Computed values

Formula; Case; Functional; Remark; Result
W (110), bare; "reaction [S]* + MoF6 → F* + [S]MoF5* at a full inhibitor layer of butanethiol (bound by BuSH → C4H9* + S* + ½ H2; 2.7 per nm²), 1.48 nm² cell"; r2SCAN+rVV10; "not checked against measurements; from a constrained structure, not a true saddle"; "transition-state energy (relative to the separated reactants) -0.96 eV; activation barrier (from the adsorbed state) 1.33 eV"
amorphous HfO2 with 6.7 OH/nm²; "reaction [C4H10N]* + HfCp(NMe2)3 → NMe2* + [C4H10N]Hf(C5H5)(NMe2)2 (HfCp(NMe2)3 = (cyclopentadienyl)tris(dimethylamido)hafnium) at a full inhibitor layer of butylamine (bound by BuNH2 + OH* → C4H10N* + H2O; 4.2 per nm²), less one molecule per cell,, 1.19 nm² cell"; rev-vdW-DF2//r2SCAN+rVV10; "not checked against measurements; from a constrained structure, not a true saddle; one patch of a glass that a learned potential made; the constraint may raise the top"; "transition-state energy (relative to the separated reactants) 0.75 eV; activation barrier (from the adsorbed state) 1.47 eV"
amorphous SiO2 with 4.1 OH/nm²; "reaction O-[C4H12NSi]* + Ru(EtCp)(dmpd) → O-Ru(EtCp)* + [C4H12NSi]dmpd (Ru(EtCp)(dmpd) = (2,4-dimethylpentadienyl)(ethylcyclopentadienyl)ruthenium) at a full inhibitor layer of bis(dimethylamino)dimethylsilane (bound by SiMe2(NMe2)2 + H* → SiC4H12N* + C2H7N; 2.1 per nm²), less one molecule per cell,, 1.45 nm² cell"; r2SCAN+rVV10; "not checked against measurements; from a constrained structure, not a true saddle; one patch of a glass that a learned potential made; the reference layer relaxed to a lower form; the slab has a lower form"; "transition-state energy (relative to the separated reactants) 2.86 eV; activation barrier (from the adsorbed state) 3.73 eV"
Ru (0001), bare; "reaction HfCp(NMe2)3 → Hf(C5H5)(NMe2)2* + NMe2* (HfCp(NMe2)3 = (cyclopentadienyl)tris(dimethylamido)hafnium) at a full inhibitor layer of (dimethylamino)trimethylsilane (bound by SiMe3(NMe2) → SiC5H14N* + ½ H2; 1.9 per nm²), 1.57 nm² cell"; rev-vdW-DF2//r2SCAN+rVV10; "not checked against measurements; from a constrained structure, not a true saddle; the inhibitors move aside, over an unknown barrier"; "transition-state energy (relative to the separated reactants) 1.72 eV; activation barrier (from the adsorbed state) 1.80 eV; shift of the transition-state energy by the inhibitor (inhibited less uninhibited surface, each at its best site) 3.49 eV"
bare Cu(111); "reaction HfCp(NMe2)3 → Hf(C5H5)(NMe2)2* + NMe2* (HfCp(NMe2)3 = (cyclopentadienyl)tris(dimethylamido)hafnium) at a full inhibitor layer of pyrrole (bound by pyrrole → C4H4N* + ½ H2; 4.0 per nm²), less one molecule per cell,, 1.48 nm² cell"; optB88-vdW//r2SCAN+rVV10; "not checked against measurements; a surface atom is drawn up, over an unknown barrier; from a constrained structure, not a true saddle; the inhibitors move aside, over an unknown barrier"; "transition-state energy (relative to the separated reactants) 0.12 eV; activation barrier (from the adsorbed state) 1.42 eV; shift of the transition-state energy by the inhibitor (inhibited less uninhibited surface, each at its best site) 0.52 eV"
amorphous TiO2 with 4.1 OH/nm²; "reaction O-[C3H9Si]* + HfCl4 → O-HfCl3* + [C3H9Si]Cl at a full inhibitor layer of (dimethylamino)trimethylsilane (bound by SiMe3(NMe2) + H* → SiC3H9* + C2H7N; 3.4 per nm²), less one molecule per cell,, 1.46 nm² cell"; rev-vdW-DF2//r2SCAN+rVV10; "not checked against measurements; one patch of a glass that a learned potential made"; "transition-state energy (relative to the separated reactants) 0.20 eV; activation barrier (from the adsorbed state) 1.54 eV; reaction energy (from the separated reactants to the adsorbed products) -0.66 eV; reaction energy (from the separated reactants to the separated products) 0.26 eV"
Mo (110), bare; "reaction Ru(dmpd)2 → C14H21Ru* + H* (by C-H scission; Ru(dmpd)2 = bis(2,4-dimethylpentadienyl)ruthenium), 1.12 nm² cell"; RPBE//r2SCAN+rVV10; r2SCAN+rVV10 missed its lab check on barriers; transition-state energy (relative to the separated reactants) -0.61 eV
hydrogenated amorphous silicon-carbon alloy (a-SiC:H) with 42 at.% H (model composition Si40C44H60); reaction Si-CH3 + H2 → Si-H + CH4 of one molecule with one Si-CH3 bond, at one 1.89 Å bond picked for a low transition state, with the attacked Si bonded to 3 C and 1 Si, and the leaving C to 3 H and 1 Si at angles of 107°, 107° and 119° to the bond; rev-vdW-DF2 on r2SCAN+rVV10 geometries; "barely checked against measurements; the glass is a bond-switching model; other bonds change too; probably about 0.2 eV too low, to judge by coupled cluster on molecules"; "transition-state energy (relative to the free gas and the empty glass) 2.58 eV; activation barrier (from the molecule's lowest state beside the bond) 2.22 eV"
amorphous Al2O3 with 7.2 OH/nm²; "reaction O-H* + MoO2Cl2 → O-MoO2Cl* + HCl at a full inhibitor layer of (dimethylamino)trimethylsilane (bound by SiMe3(NMe2) + H* → SiC3H9* + C2H7N; 2.7 per nm²), less one molecule per cell,, 1.11 nm² cell"; rev-vdW-DF2//r2SCAN+rVV10; "not checked against measurements; one patch of a glass that a learned potential made; the slab has a lower form"; "transition-state energy (relative to the separated reactants) -0.57 eV; activation barrier (from the adsorbed state) 0.68 eV; reaction energy (from the separated reactants to the adsorbed products) -0.96 eV; reaction energy (from the separated reactants to the separated products) -0.69 eV"
vitreous ZrSiO4; reaction Si-O + H2O → Si-OH + H-O of one molecule with one Si-O bond, at one 1.67 Å bond picked as typical, with the attacked Si bonded to 4 O, and the leaving O to 1 Si and 2 Zr at angles of 126° and 129° to the bond; PBE0-D3(BJ) on r2SCAN+rVV10 geometries; "barely checked against measurements; a learned potential made the glass; other bonds change too; probably about 0.2 eV too low, to judge by coupled cluster on molecules; the search is unsure in glasses with a metal; the attacked bond doesn't fully break"; transition-state energy (relative to the free gas and the empty glass) 1.34 eV
amorphous Zn2SiO4; reaction Si-O + H2O → Si-OH + H-O of one molecule with one Si-O bond, at one 1.62 Å bond picked for a low transition state, with the attacked Si bonded to 4 O, and the leaving O to 1 Si and 2 Zn at angles of 95° and 142° to the bond; PBE0-D3(BJ) on r2SCAN+rVV10 geometries; "barely checked against measurements; a learned potential made the glass; other bonds change too; probably about 0.2 eV too low, to judge by coupled cluster on molecules; the search is unsure in glasses with a metal; the attacked bond doesn't fully break; includes a lasting rearrangement of the glass"; transition-state energy (relative to the free gas and the empty glass) -0.21 eV
sp²-bonded a-BN; reaction B-N + NH3 → B-NH2 + H-N of one molecule with one B-N bond, mean over 3 typical bonds; rev-vdW-DF2 on r2SCAN+rVV10 geometries; "barely checked against measurements; the glass is a bond-switching model; probably about 0.2 eV too low, to judge by coupled cluster on molecules; at some sites the attacked bond doesn't fully break"; transition-state energy (relative to the free gas and the empty glass) 1.69 eV
F-doped silicon oxide (SiOF) with 7 at.% F (amorphous Si36F8O68 model); reaction Si-F + HCl → Si-Cl + HF of one molecule with one Si-F bond, at one 1.58 Å bond picked for a low transition state, with the attacked Si bonded to F at 1.58, O at 1.60, O at 1.61 and O at 1.61 Å, and the leaving F to 1 Si; r2SCAN+rVV10; "barely checked against measurements; the glass is a bond-switching model; probably about 0.2 eV too low, to judge by coupled cluster on molecules"; "transition-state energy (relative to the free gas and the empty glass) 1.38 eV; activation barrier (from the molecule's lowest state beside the bond) 1.65 eV"
vitreous Hf2Si2O5N2; reaction Si-O + H2O → Si-OH + H-O of one molecule with one Si-O bond, at one 1.62 Å bond picked for a low transition state and for a low product, with the attacked Si bonded to 3 O and 1 N, and the leaving O to 2 Si at an angle of 132° to the bond; PBE0-D3(BJ) on r2SCAN+rVV10 geometries; "barely checked against measurements; a learned potential made the glass; other bonds change too; probably about 0.2 eV too low, to judge by coupled cluster on molecules; the search is unsure in glasses with a metal; includes a lasting rearrangement of the glass"; transition-state energy (relative to the free gas and the empty glass) 0.23 eV
a-Si3N4 with an areal density of 4.3 per nm² for NH2 and 4.3 per nm² for NH; "reaction N-H* + MoO2Cl2 → N-MoO2Cl* + HCl at a full inhibitor layer of HCOOH (bound by HCOOH + NH2* → CHO2* + NH3; 4.3 per nm²), less one molecule per cell,, 1.16 nm² cell"; HSE06-D3(BJ)//r2SCAN+rVV10; "not checked against measurements; its edge-sharing tetrahedra may be unusually reactive; one patch of a glass that a learned potential made; the slab has a lower form"; "transition-state energy (relative to the separated reactants) -0.07 eV; activation barrier (from the adsorbed state) 1.18 eV; reaction energy (from the separated reactants to the adsorbed products) -0.85 eV; reaction energy (from the separated reactants to the separated products) -0.41 eV"
hydroxylated m-ZrO2(-111) surface (4.5 bridging OH/nm²); reaction Hf(MeCp)2Me(OMe) → Hf(MeCp)2(OMe)* + Me* (Hf(MeCp)2Me(OMe) = methoxo(methyl)bis(methylcyclopentadienyl)hafnium), 1.33 nm² cell; HSE06-D3(BJ)//r2SCAN+rVV10; r2SCAN+rVV10 missed its lab check on barriers; transition-state energy (relative to the separated reactants) -0.80 eV
amorphous hydrogenated silicon carbonitride (a-SiCN:H) containing 21 at.% hydrogen (Si46N32C26H28 model); reaction Si-C + NH3 → Si-NH2 + H-C of one molecule with one Si-C bond, at one 1.9 Å bond picked as typical, with the attacked Si bonded to 2 N and 2 C, and the leaving C to 2 H and 2 Si at angles of 107°, 110° and 112° to the bond; rev-vdW-DF2 on r2SCAN+rVV10 geometries; "barely checked against measurements; the glass is a bond-switching model; this glass's gap and easiest reactions may be those of defects; probably about 0.2 eV too low, to judge by coupled cluster on molecules; the highest of 2 saddles; a higher saddle may lie on the way"; transition-state energy (relative to the free gas and the empty glass) 2.61 eV
TiN (100), bare; "reaction Hf(NMe2)4 → C8H23HfN4* + H* (by C-H scission, on the surface's metal atoms; Hf(NMe2)4 = tetrakis(dimethylamido)hafnium) at a full inhibitor layer of butanethiol (bound by BuSH → C4H9S* + ½ H2; 5.6 per nm²), 1.78 nm² cell"; r2SCAN+rVV10; "not checked against measurements; from a constrained structure, not a true saddle; the inhibitors move aside, over an unknown barrier; the reference layer relaxed to a lower form"; "transition-state energy (relative to the separated reactants) 4.96 eV; shift of the transition-state energy by the inhibitor (inhibited less uninhibited surface, each at its best site) 7.03 eV"
B-doped silica glass with B/Si = 4/15 (simulated as Si30B8O72); reaction B-O + NH3 → B-NH2 + H-O of one molecule with one B-O bond, lowest found in a search over such bonds; rev-vdW-DF2 on r2SCAN+rVV10 geometries; "barely checked against measurements; the glass is a bond-switching model; probably about 0.2 eV too low, to judge by coupled cluster on molecules"; transition-state energy (relative to the free gas and the empty glass) 0.34 eV
amorphous WO3, OH coverage 4.1 nm⁻² (native WOx model); "reaction O-H* + HfCl4 → O-HfCl3* + HCl at a full inhibitor layer of acetic acid (bound by AcOH + OH* → C2H3O2* + H2O; 3.4 per nm²), less one molecule per cell,, 1.46 nm² cell"; rev-vdW-DF2//r2SCAN+rVV10; "not checked against measurements; one patch of a glass that a learned potential made"; "transition-state energy (relative to the separated reactants) -0.29 eV; shift of the transition-state energy by the inhibitor (inhibited less uninhibited surface, each at its best site) 0.31 eV; reaction energy (from the separated reactants to the adsorbed products) -0.34 eV"
organosilicate glass (SiCOH) with CH3/Si = 2/3 (Si27C18O45H54 model); reaction Si-CH3 + CH3OH → Si-OCH3 + CH4 of one molecule with one Si-CH3 bond, at one 1.85 Å bond picked as typical, with the attacked Si bonded to 3 O and 1 C, and the leaving C to 3 H and 1 Si at angles of 111°, 111° and 111° to the bond; PBE0-D3(BJ) on r2SCAN+rVV10 geometries; "barely checked against measurements; the glass is a bond-switching model; probably about 0.2 eV too low, to judge by coupled cluster on molecules"; "transition-state energy (relative to the free gas and the empty glass) 1.93 eV; activation barrier (from the molecule's lowest state beside the bond) 2.32 eV"
clean C54-TiSi2(001) surface; "reaction Ru(acac)2(CO)2 → Ru(acac)(CO)2* + acac* (with further changes of bonds; Ru(acac)2(CO)2 = bis(acetylacetonato)dicarbonylruthenium), 1.57 nm² cell"; r2SCAN+rVV10; "this method missed its lab check on barriers; a higher saddle may lie on the way; crowded by its periodic images; other bonds change too; the slab has a lower form"; transition-state energy (relative to the separated reactants) -3.29 eV
Pt (111), bare; "reaction [C5H6O2]H* + MoCl5 → [C5H6O2]MoCl4* + HCl at a full inhibitor layer of acetylacetone (enol) (bound by Hacac → C5H7O2* + ½ H2; 2.4 per nm²), 1.67 nm² cell"; r2SCAN+rVV10; not checked against measurements; "transition-state energy (relative to the separated reactants) -0.34 eV; activation barrier (from the adsorbed state) 0.83 eV; reaction energy (from the separated reactants to the adsorbed products) -0.70 eV; reaction energy (from the separated reactants to the separated products) -0.23 eV"